{"formula": "CaPtIn5", "sg": "P4/mmm", "case": "Cd substituting for In (11-fold site), 1 in 20", "xc": "HSE06", "density of electronic states g(E) within roughly 0.4 eV on either side of the Fermi level [states/eV per atom]": 0.278}
{"formula": "RhZn15", "sg": "P312, no. 149", "case": "neutral zinc vacancy (site 1 of 5), 48-atom host supercell", "xc": "PBEsol", "density of electronic states g(E) within roughly 0.4 eV on either side of the Fermi level [states/eV per atom]": 0.254}
{"formula": "A15 V3Ge", "sg": "Pm-3n", "xc": "LDA", "density of electronic states g(E) within roughly 0.4 eV on either side of the Fermi level [states/eV per atom]": 1.323}
{"formula": "NbTa4W11", "sg": "P-4m2, no. 115", "case": "substitutional hafnium on the tungsten site (site 2 of 7), 9.09% Hf-doped", "xc": "rev-vdW-DF2", "density of electronic states g(E) within roughly 0.4 eV on either side of the Fermi level [states/eV per atom]": 0.637}
{"formula": "Ga3Zr5", "sg": "P63/mcm, no. 193", "case": "substitutional hafnium on the zirconium site (8-fold site), on 1 of 20 sublattice sites", "xc": "HSE12s", "density of electronic states g(E) within roughly 0.4 eV on either side of the Fermi level [states/eV per atom]": 0.670}
{"formula": "HfSe6Te2Zr3", "sg": "P3m1, no. 156", "case": "substitutional chlorine on the selenium site (site 2 of 6), on 1 of 24 sublattice sites", "xc": "r²SCAN+D3(BJ)+SOC", "density of electronic states g(E) within roughly 0.4 eV on either side of the Fermi level [states/eV per atom]": 0.236}
{"formula": "Y2CuZnAs2O2", "sg": "P-4m2", "case": "Al substituting for Zn, 1 in 4", "xc": "HSE12", "density of electronic states g(E) within roughly 0.4 eV on either side of the Fermi level [states/eV per atom]": 0.128}
{"formula": "Cr4Te8V", "sg": "P-3m1, no. 164", "case": "substitutional titanium on the chromium site (8-fold site), on 1 of 8 sublattice sites", "xc": "r2SCAN", "density of electronic states g(E) within roughly 0.4 eV on either side of the Fermi level [states/eV per atom]": 0.429, "degree of spin polarisation around EF [%]": 63.04, "total magnetic moment per cell [μ_B]": 24.46, "largest local magnetic moment (spin contribution) [μ_B]": 3.450}